DFT results

## A-type Y2O3 (P-3m1), Gd substituting for Y, 1 in 18
DD-r2SCANH results
calculated max. energy gap near EF: 6.771 eV
calculated occupied-unoccupied gap: 6.771 eV
net magnetic moment of the simulation cell (spin only): 7 μ_B
maximum site-projected spin moment: 6.936 μ_B
experiment: undoped Y2O3 (cubic, Ia-3): band gap 5.6 eV

## Sr2Zn2Sb2O (P63/mmc), neutral Sr interstitial, 42-atom cell
hybrid DFT (HSE06) results
calculated max. energy gap near EF: 1.000 eV
maximum site-projected spin moment: 0.000 μ_B

## GeS₂ (I4̄2d)
DSH results
calculated max. energy gap near EF: 4.300 eV
calculated occupied-unoccupied gap: 4.300 eV
experiment: GeS2 (amorphous): optical gap 3.15 eV

## ordered Ga₀.₂₅Al₀.₇₅Sb (I4̄2m), Bi atom occupying a Sb lattice site, 1 in 20
optB86b-vdW results
calculated max. energy gap near EF: 0.717 eV
calculated occupied-unoccupied gap: 0.717 eV

## HfTi₂SiO₈ (Cmm2), neutral Ti on the Hf site, 48-atom cell
HISS results
calculated max. energy gap near EF: 4.090 eV
calculated occupied-unoccupied gap: 4.090 eV

## ordered PbS₀.₅Se₀.₂₅Te₀.₂₅ (P1̄), Bi atom occupying a Te lattice site, 1 in 4
hybrid DFT (HSE06) results
calculated max. energy gap near EF: 0.643 eV
calculated occupied-unoccupied gap: 0.000 eV

## Ge3P4 (P-43m), In substituting for Ge, 1 in 24
hybrid DFT (HSE06) results
calculated max. energy gap near EF: 0.682 eV
calculated occupied-unoccupied gap: 0.000 eV

## Na₂CdSnS₄ (I4̄), Ca atom occupying a Na lattice site (site 2 of 2), 1 in 8
MS1 results
calculated max. energy gap near EF: 2.312 eV
calculated occupied-unoccupied gap: 0.000 eV